First-principles data

We ran PBEsol on rescaled r2SCAN geometries on an additional C atom in a-TiN (in one cell, at the highest saddle of the easiest endless path, with nearby atoms N 1.44, Ti 2.00, Ti 2.08, Ti 2.24, Ti 2.26, Ti 2.35 Å away, without zero-point energy) (remark: not checked against measurements; for H in metallic glasses such barriers are mostly above the measured ones; a learned potential made the glass) and found that its activation energy of permeation (per atom, from diamond) is 3.34 eV.
We ran ωB97X-D3(BJ) on gaseous CoCp(py)⁻ (doublet, anion of: (cyclopentadienyl)(pyridine)cobalt) and found that its zero-point energy is 4.620 eV.
We ran r2SCAN with HSE06 band edges on a Fe(In) center in ordered In0.25Al0.75As in P-43m, No. 215 (an ordered alloy) (remark: this method missed its lab check) and found that its highest stable charge is 0.00 e and its lowest stable charge is -1 e.
We ran r2SCAN on a Zn atom (bonded to 4 O; to 3 O without the defect; 3.43 Å from the defect) at an O vacancy (charge +2; the missing O was bonded to 1 Ga and 2 Zn; nearest metals Zn at 2.0 Å, Ga at 2.4 Å, Zn at 2.7 Å, Zn at 2.8 Å and Ga at 3.3 Å) in amorphous indium gallium zinc oxide with an atomic ratio of In:Ga:Zn = 2:1:3 (remark: not checked against measurements; a learned potential made the glass; includes a lasting rearrangement of the glass; without the cell's charged background, about 0.2 eV higher per unit of positive charge; with the core hole its sign may differ) and found that its initial-state Zn 1s binding-energy shift (relative to its element's mean in the defect-free film) is 0.29 eV and its initial-state Zn 1s binding-energy shift (relative to the same atom without the defect) is -0.22 eV.
When the (S(O)–Ta(Hf)) defect complex in baddeleyite-type HfO2 (charge -1, spin 1, on the O site with 3 Hf at a mean 2.08 Å, about C1 symmetry, nucleus: O with 3 Hf at 2.12 to 2.24 Å and 1 Ta at 2.24 Å, 2.24 Å from the atom with the most spin) is calculated with HSE06, the principal ¹⁷O hyperfine value (smallest in size) is 1.47 MHz, the principal ¹⁷O hyperfine value (middle in size) is -2.58 MHz, the principal ¹⁷O hyperfine value (largest in size) is 5.00 MHz and the core-polarization part of the isotropic ¹⁷O hyperfine coupling is 1.25 MHz.
We ran r2SCAN+rVV10 on a tetragonal PbTiO3(001) thin film (space group P4mm) with platinum (001) top and bottom electrodes shorted together (17 cation planes thick, ending in PbO, fcc Pt strained to fit the film, abrupt single-domain model, with Ba in place of all the outermost cations at its top interface, polarized away from the top interface, at the interface that the polarization points away from) (remark: not checked against measurements) and found that its areal density of contacts from the film's O to the electrode's Pt is 6.6 per nm², its shortest length of contacts from the film's O to the electrode's Pt is 1.97 Å, its mean length of contacts from the film's O to the electrode's Pt is 1.97 Å, its areal density of contacts from the film's Ba to the electrode's Pt is 33.2 per nm², its shortest length of contacts from the film's Ba to the electrode's Pt is 3.10 Å and its mean length of contacts from the film's Ba to the electrode's Pt is 3.71 Å.
We ran PBEsol on HSE06 geometries on the (Al(Si)–Ti(Hf)) defect complex in hafnon (HfO4Si) (charge 0, spin 1/2, about Cs symmetry, nucleus: O with 1 Si at 1.63 Å, 1 Hf at 2.10 Å and 1 Ti at 2.26 Å, 2.7 Å from the atom with the most spin, mean of 2 alike) and found that its isotropic ¹⁷O hyperfine coupling a is -3.40 MHz, its axial ¹⁷O hyperfine coupling b (A∥ = a + 2b) is -7.20 MHz, its quadrupole coupling eQVzz/h of ¹⁷O is 2.41 MHz and its net spin on the atom (in its Voronoi cell) is 0.044 electrons.
When an N atom (bonded to 2 H and N, and to Zr of the surface) of intact adsorbed N2H4 on surface-hydroxylated m-ZrO2(-111) (4.5 OH_br/nm²) (coverage 0.75 per nm²) is calculated with HSE06 ΔSCF on r2SCAN+rVV10 geometries (remark: not checked against measurements), the core-level N 1s binding-energy shift (relative to N bonded to 2 H and N in gaseous N2H4) is -0.43 eV.
We ran r2SCAN on layered hexagonal AlN co-doped with 8.33 cat% Zn and 8.33 cat% Ti, held flat (clamped to the wurtzite phase's (0001) plane at 0% biaxial strain, one quasi-random Al40Zn4Ti4N48 cell) (remark: not checked against measurements) and found that its lattice constant a is 3.141 Å and its lattice constant c is 4.477 Å.
We ran ωB97M-V/SMD//B3LYP-D4 on Si-Si scission by OH⁻(aq) (Si model cluster: SiH(SiH3)2-SiH3) (6 further explicit waters, etchant at 1 mol/L, associative path) (remark: this method missed its lab check) and found that its Gibbs energy of the reactant complex relative to the separated reactants (25 °C) is 28.9 kJ/mol, its Gibbs energy of the first transition state relative to the separated reactants (Si-O forms, 25 °C) is 48.4 kJ/mol, its Gibbs energy of the first intermediate relative to the separated reactants (adduct, 25 °C) is 29.5 kJ/mol, its Gibbs energy of the second transition state relative to the separated reactants (Si-Si breaks, 25 °C) is 59.4 kJ/mol, its Gibbs energy of the second intermediate relative to the separated reactants (with the bond broken and a new group on the center, 25 °C) is 45.1 kJ/mol and its Gibbs energy of the third transition state relative to the separated reactants (H transfer, 25 °C) is 46.1 kJ/mol.
When F on O's site next to interstitial H in α-Al2O3 in R-3c (net spin 1 μB at charge +3 and 0 μB at charge +2, in a metastable form at charge +3) is calculated with DD-r2SCAN (remark: the pair isn't bound at some charges), the transition level above valence band (+3/+2) is 1.17 eV and the transition level below conduction band (+3/+2) is 8.98 eV.
We ran LDA on r2SCAN+rVV10 geometries on an unsupported 6-cation-layer HfO2 (001) slab cleaved from the monoclinic P21/c phase (2×1 cell, bare, doped with 1 Ti for Hf per 53 Å² cell, dopants in the outermost cation layer) (remark: the same calculation in r2SCAN+rVV10 missed its lab check; includes a lasting rearrangement of the host) and found that its segregation energy from the film's middle (negative if favorable) is -1.003 eV per Ti.
When an N atom (in a molecule with no bond to the surface; bonded to 2 C; accepting an H bond from O) of intact adsorbed imidazole on α-cristobalite SiO2(101) with 2.4 OSiMe3 and 2.4 OH per nm² (coverage 0.61 per nm²) is calculated with HSE06 ΔSCF on r2SCAN+rVV10 geometries (remark: its lab check passed, but had no case like this; one of several forms of this termination), the core-level N 1s binding energy (from the vacuum level of the adsorbate-free surface, calibrated to one measured line) is 403.94 eV.
We ran PBEsol on HSE06 geometries on the (Au(Si)–Se(Si)) defect complex in diamond cubic Si in Fd-3m, No. 227 (charge 0, spin 1/2, about Cs symmetry, nucleus: Si with 4 Si at 2.36 to 2.37 Å, 5.9 Å from the atom with the most spin, mean of 2 alike) (remark: not a gapped ground state in this method; sensitive to the k-mesh) and found that its net spin on the atom (in its Voronoi cell) is 0.030 electrons.
We ran r2SCAN+rVV10//rev-vdW-DF2 on the reaction AlH2* + CuCl* → AlH2Cl* + Cu* on Al/Cu-terminated η2-CuAl(001) (axes b < c < a) (remark: the same calculation in rev-vdW-DF2 missed its lab check; the saddle is only one stage's, and another may be higher; DFT didn't follow the whole path; the top lies below the separated reactants or products) and found that its activation barrier from the separately adsorbed reactants is 0.19 eV.
When the (Hf(Al)–V(Al)) defect complex in 2H-AlN (charge 0, spin 1, about Cs symmetry) is calculated with PBEsol on HSE06 geometries, the net spin on all the Al atoms is 0.04 electrons, the net spin on all the Hf atoms is 0.01 electrons and the net spin on all the N atoms is 1.95 electrons.
When decohesion at a (001) layer of niobium atoms substituting for molybdenum in MoSi2 in I4/mmm, No. 139 (C11b structure, 2.44 Nb per nm² or 1 per 4 primitive cells of the plane, neutral cell, cut between atomic planes 1.33 Å apart, with Si outermost on both sides) is calculated with r2SCAN, the traction (at a rigid opening of 2.2 Å) is 5.18 GPa.
When B on Cu's site in amorphous Cu50Zr50 (mean over sites) is calculated with PBEsol on r2SCAN geometries (remark: not checked against measurements; a learned potential made the glass), the substitution energy (against bulk B and bulk Cu) is -0.21 eV.
We ran r2SCAN on Fe on Si's site in beta-Si3N4 in P63/m (in its lowest form at each charge) (remark: not checked against measurements) and found that its transition level above valence band (-1/-2) is 3.34 eV, its pressure coefficient of the transition level's height above the valence band (-1/-2) is 15 meV/GPa and its pressure coefficient of the transition level's depth below the conduction band (-1/-2) is -1 meV/GPa.
We ran r2SCAN+rVV10 on the reaction O-H* + Si2Cl6 → O-Si(SiCl3)Cl2* + HCl (first ligand exchange; SiCl3 = trichlorosilyl) on hydroxylated rutile-SnO2(110) carrying 4.7 terminal OH nm⁻² and 4.7 bridging OH nm⁻² (1.29 nm² cell) (remark: sensitive to the slab's thickness) and found that its length of the new Si-O bond in the product is 1.58 Å.
We ran RPBE on rescaled r2SCAN geometries on a V(N)^{0} center in N5Ta4 in I4/m, No. 87 (the lowest of the inequivalent N sites, removed N referred to the pure element) (remark: not checked against measurements) and found that its formation energy is 2.14 eV.
We ran harmonic transition-state theory on rev-vdW-DF2 on Si3H8* → SiH3SiHSiH3* + H* on Ni/Si-terminated NiSi(111) with 1.7 preadsorbed CH2CHCH2 per nm² (1.16 nm² cell) (remark: this method missed its lab check on clean surfaces' barriers; getting through the layer probably has a higher barrier) and found that its log10 of the forward rate constant in s⁻¹ (200 °C) is 11.3, its log10 of the forward rate constant in s⁻¹ (300 °C) is 11.4, its log10 of the forward rate constant in s⁻¹ (400 °C) is 11.4, its log10 of the backward rate constant in s⁻¹ (300 °C, per site at unit coverages) is 0.9 and its log10 of the reaction probability per collision from the gas (300 °C, if the layer doesn't block it) is -0.3.
When solid W(C9H14N2)(CO)5 (C9H14N2 has SMILES C=CCN1[C-]=[N+](CC=C)CC1) (molecular crystal, space group P21/c, 4 formula units per primitive cell) is calculated with r2SCAN+rVV10//rev-vdW-DF2 (remark: the same calculation in rev-vdW-DF2 missed its lab check on differences between like compounds; melting and decomposition are ignored), the log10 of the vapor pressure in Pa (25 °C) is -4.9, the log10 of the vapor pressure in Pa (75 °C) is -1.5, the log10 of the vapor pressure in Pa (125 °C) is 1.0, the log10 of the vapor pressure in Pa (175 °C) is 3.0 and the sublimation temperature at a vapor pressure of 1 Torr is 425 K.
We ran r2SCAN ΔSCF on HSE06 geometries on an O atom (bonded to 4 Hf at 2.06 to 2.56 Å; 1.1 Å from the defect's centre; 1.9 Å into the amorphous HfO2 from the SiO2/HfO2 interface nearest the channel's upper face) at an O vacancy (charge +2; 1.6 Å into the amorphous HfO2 from the SiO2/HfO2 interface nearest the channel's upper face) in a stack of HfO2/SiO2 on Si(001) (remark: atoms' shifts narrowly missed their lab check; one small model of the interface; includes a wider rearrangement of the stack; atoms move off their sites; the defect has rebonded away from its first site; a final state kept from drawing electrons into an empty level; without the defect, a final state kept from drawing electrons into an empty level) and found that its core-level O 1s binding-energy shift (relative to the same atom without the defect) is 0.72 eV.
When the elementary step CHCHCCC* → C2H2* + CCC* on CoSi2(110) with mixed Co/Si termination is calculated with optB88-vdW//rev-vdW-DF2 (remark: not checked against measurements), the reaction energy (each species adsorbed separately) is 1.10 eV.
We ran r2SCAN on Zn2SnO4 (P4122) with Ga at 3.12% of the Zn positions and a dopant density of 7.7×10^20 cm^-3 (periodic array of neutral dopants, site beside 6 O, at the undoped r2SCAN lattice, site symmetry 2) (remark: not checked against measurements; another form is close in energy, and other methods may prefer it) and found that its mean nearest-neighbor distance of Ga is 2.020 Å, its shortest nearest-neighbor distance of Ga is 1.967 Å, its longest nearest-neighbor distance of Ga is 2.087 Å, its displacement of Ga from the lattice site is 0.04 Å, its mean nearest-neighbor distance of the replaced atom in the undoped host is 2.123 Å and its mean linear lattice strain if the cell were freed is 0.090 %.
We ran LAK on r2SCAN geometries on 4H-SiC:Zn (P63mc, [Zn] = 1.3×10²¹ cm⁻³, 2.78% of Si sites) (periodic array of neutral dopants, site beside 4 C (hexagonal), at the undoped r2SCAN lattice, site symmetry 3m, no spin-orbit coupling) (remark: not checked against measurements; another form is close in energy, and other methods may prefer it; the valence band edge is ill-defined) and found that its computed mean energy of the minority-spin impurity band in the gap (above the valence band edge) is 0.51 eV, its computed bottom of the minority-spin impurity band in the gap (above the valence band edge) is 0.31 eV, its computed top of the minority-spin impurity band in the gap (above the valence band edge) is 0.79 eV, its filling of the minority-spin impurity band in the gap is 4 %, its share on Zn of the minority-spin impurity band in the gap is 17 % and its share on Zn's neighbors of the minority-spin impurity band in the gap is 40 %.
When the acid dissociation [Ni(C3H4N2)2(H2O)4]²⁺ ⇌ [Ni(C3H4N2)2(OH)(H2O)3]⁺ + H⁺ in water (ligand, in any protonation state: pyrazole) is calculated with ωB97M-V/SMD//B3LYP-D4 with 12 explicit outer waters (remark: this method missed its lab check; the method's mean absolute error on like measurements is 1.6 log units), the pKa at 25 °C is 9.1 and the standard Gibbs energy of reaction at 25 °C is 52.2 kJ/mol.
We ran rev-vdW-DF2 on an ordered monolayer of the thiol C6HF5S (R-SH → RS* + ½ H2, R = pentafluorophenyl) on bare Mo(110) (remark: not checked against measurements; a small difference, which magnifies errors) and found that its reaction energy per added molecule (on going from 3.58 to 4.09 per nm², negative if favourable) is -2.4 eV.
We ran RPBE on r2SCAN geometries on interstitial Ta (Ta(i)) diffusion in Pd2Si in P-62m, No. 189 (remark: not checked against measurements) and found that its migration barrier (along [001]) is 2.15 eV, its upper bound on the migration barrier (in all three dimensions) is 3.14 eV and its solution energy at the highest saddle (against bulk Ta) is 3.43 eV.
When solid Fe(C14H15)(C5Me5) (C14H15 has SMILES Cc1c2c(c(C)[c-]3cccc13)CCC2) (molecular crystal, space group P-1, 2 formula units per primitive cell) is calculated with PBE0-D4//rev-vdW-DF2 (remark: the same calculation in rev-vdW-DF2 missed its lab check on differences between like compounds; melting and decomposition are ignored; this method overstates metal-organics' vapor pressures, on average over tenfold), the log10 of the vapor pressure in Pa (25 °C) is -2.0, the log10 of the vapor pressure in Pa (125 °C) is 2.9, the log10 of the vapor pressure in Pa (175 °C) is 4.5, the log10 of the vapor pressure in Pa (225 °C) is 5.7 and the sublimation temperature at a vapor pressure of 1 Torr is 379 K.
We ran r2SCAN-D4/SMD//B3LYP-D4 on the oxidation of the Si–C bond in low-k OSG (modeled as a Si(OH)F2-CH3 cluster) by H2O2 in water (3 further explicit waters, etchant at 1 mol/L, multistep oxidation) (remark: this method missed its lab check) and found that its Gibbs energy of the reactant complex relative to the separated reactants (25 °C) is 17.6 kJ/mol, its Gibbs energy of the intermediate relative to the separated reactants (adduct, 25 °C) is 48.4 kJ/mol, its Gibbs energy of the second transition state relative to the separated reactants (C-O forms, Si-C breaks, O-O breaks and H transfer, 25 °C) is 87.9 kJ/mol and its Gibbs energy of the product complex relative to the separated reactants (25 °C) is -315.3 kJ/mol.